DFT results

At the RPA@PBEsol level, hexagonal HfZr2 [No. 191] (remark: doubtful: it includes the strain energy of another functional's geometry) shows a formation enthalpy of -0.02 eV per atom. According to PBEsol, tetragonal Zr2AlIn [No. 139] (lattice fixed to that of Zr2ZnIn) has a DOS near EF (about ±0.2 eV) of 0.684 states/eV per atom, an average band velocity magnitude at EF of 4.412 10⁵ m/s, a ħω_p (directional average) of 4.621 eV, a basal-plane Drude plasma energy ħω_p of 5.143 eV, a free-carrier plasma energy in the c direction of 3.341 eV and a product of resistivity and electron mean free path, averaged over directions of 11.73 10⁻¹⁶ Ω m². At the PBEsol level, cubic Sr3GeO5 [No. 215] (at p = 15 GPa) (remark: without LO-TO splitting) shows a highest phonon wavenumber at q = 0 (without LO–TO splitting) of 820 cm⁻¹. According to SG4, hexagonal FrScS2 [No. 194] has an atomic volume of 25.5 Å³/atom. At the r²SCAN level, trigonal Cd2HgZnTe4 [No. 156] shows an atomic volume of 33.6 Å³/atom. At the r²SCAN level, Na2MnGeS4 [I-4] shows an electron effective mass m* of 3.24 m_0. According to HSE06, monoclinic KLa2RuO6 [No. 12] (remark: not the ground state) has an atomic volume of 15.1 Å³/atom. According to HSE12s, tetragonal TaPd [No. 129] has a computed band gap of 0.00 eV.